Simulation summary

| compound | space group | case | method | remark | result |
|---|---|---|---|---|---|
| I atom transfer from adsorbed SiIOCH3 to the Si-terminated NbSi2(10-12) surface, leaving SiOCH3* | - | - | harmonic transition-state theory on rev-vdW-DF2 | this method missed its lab check on barriers; the surface itself rearranges | log₁₀ of the forward rate constant kf (s⁻¹) at 200 °C 12.6; log₁₀ of the forward rate constant kf (s⁻¹) at 300 °C 12.8; log₁₀ of the forward rate constant kf (s⁻¹) at 400 °C 13.0 |
| gaseous ZrCp(OH)2⁺ | - | singlet, cation of: (cyclopentadienyl)dihydroxozirconium | ωB97X-D3(BJ) | - | Hirshfeld charge q(Zr) 1.00 e; charge on the Cp moiety from Hirshfeld population analysis 0.26 e; Hirshfeld charge per hydroxo ligand -0.13 e |
| gas-phase dissociative electron attachment e⁻ + SiEt3 → SiEt2⁻ + C2H5 | - | - | CCSD(T)//ωB97X-D3(BJ) | not checked against measurements | thermodynamic energy threshold E_thr at 0 K 1.94 eV |
| non-crystalline SiO2 with 4.1 surface OH groups per square nanometer | - | bis(cyclopentadienyl)dimethylhafnium adsorbed on a full inhibitor layer of trimethoxy(propyl)silane (bound by Si(nPr)(OMe)3 + H* → SiC5H13O2* + CH4O; 2.8 per nm²), 1.45 nm² supercell | transition-state theory on HSE06-D3(BJ)//r²SCAN+rVV10 | not checked against measurements; one patch of a glass that a learned potential made; the slab has a lower form; with estimated vibrations | lg(k_des/s⁻¹), molecular desorption, T = 150 °C 11.5; lg(k_des/s⁻¹), molecular desorption, T = 250 °C 12.7 |
| gas-phase ion-pair formation e⁻ + GeEt3 → GeEt2⁻ + C2H5⁺ + e⁻ | - | - | PBE0-D3(BJ)//ωB97X-D3(BJ) | not checked against measurements | thermodynamic energy threshold E_thr at 0 K 9.45 eV |
| wurtzite GaN with Mg on 6.25% of the cation sites and W on 2.08% of the cation sites | - | stress-free, one quasi-random Ga44Mg3WN48 cell | r²SCAN+rVV10 | not checked against measurements | square of the thickness-mode electromechanical coupling factor kt 2.0 % |
| clean ruthenium (0001) surface | - | (benzene)(1,3-cyclohexadiene)ruthenium adsorbed on a full inhibitor layer of (dimethylamino)trimethylsilane (bound by SiMe3(NMe2) → SiC5H14N* + ½ H2; 1.9 per nm²), less one molecule per cell,, 1.57 nm² supercell | transition-state theory on r²SCAN+rVV10 | not checked against measurements; with estimated vibrations | Arrhenius E_des for intact molecular desorption at 250 °C 2.14 eV; log10 of the prefactor of molecular desorption in s⁻¹ at 250 °C 18.1; lg(k_des/s⁻¹), molecular desorption, T = 150 °C -7.4; lg(k_des/s⁻¹), molecular desorption, T = 250 °C -2.4; lg(k_des/s⁻¹), molecular desorption, T = 350 °C 0.8 |
| gaseous bis(ethylcyclopentadienyl)magnesium (Mg(EtCp)2) | - | C atom (bonded to 3 H and C; one of 2 alike), single molecule in vacuum | r²SCAN on r²SCAN+rVV10 geometries | - | net Bader charge of the carbon atom in the ground state 0.04 e; q_Bader(C) with the core hole (hole charge included) -1.08 e; range (max − min) of C 1s shifts over like atoms in the initial-state approximation 0.13 eV |
| non-crystalline In–Ga–Zn oxide with [In]:[Ga]:[Zn] = 5:1:3 | - | O atom (bonded to 3 In; 3.98 Å from the defect) at an O vacancy (charge +2; the missing O was bonded to 3 In and 1 Zn; nearest metals Zn at 2.1 Å, In at 2.5 Å, In at 2.8 Å, In at 2.9 Å and Zn at 3.2 Å) | LAK on r²SCAN geometries | such values missed their lab check; a learned potential made the glass; includes a lasting rearrangement of the glass | electric quadrupole coupling constant C_Q of the O-17 nucleus 4.31 MHz |
| pristine α-Al2O3(0001) | - | C atom (in C2H5; bonded to 3 H and C) of reacted GaEt3 (split into C4H10Ga (on Al and O) and C2H5 (on Al)), 0.73 nm⁻² coverage | r²SCAN ΔSCF on r²SCAN+rVV10 geometries | its lab check passed, but had no case like this; other products may be lower | C 1s core-level binding energy (CLBE, from the surface's pre-adsorption vacuum level, aligned to one measured peak) 289.12 eV |
| CoAl | Pm-3m | free-standing 0.96 nm diameter [100] nanowire, 18 atoms per repeat, as Al9Co9, 300 K, current along the wire | RPBE on rescaled PBEsol geometries | not checked against measurements | ballistic Landauer conductance 6.60 G₀; specific ballistic conductance Gb/A 0.689 ×10¹⁵ S/m²; (G_bal/A)/(G_bal/A)_bulk 1.47; σ/σ_bulk in the constant relaxation time approximation with τ = τ_bulk 1.07; percentage of ballistic conductance carried by majority-spin electrons 53 % |
| 5-layer stack of WSe2 in AbA BcB CbC AcA CaC stacking | - | sites labeled bottom to top, uppercase for anions and lowercase for cations | HSE06 on r²SCAN+rVV10 geometries | not checked against measurements | CBM at 0.53 of Γ→K vs. vacuum (top surface) -3.590 eV; proportion of the conduction-band-edge state localised in layer 1 from the bottom 6 %; proportion of the conduction-band-edge state localised in layer 2 from the bottom 18 %; proportion of the conduction-band-edge state localised in layer 3 from the bottom 28 %; proportion of the conduction-band-edge state localised in layer 4 from the bottom 32 %; proportion of the conduction-band-edge state localised in layer 5 from the bottom 16 % |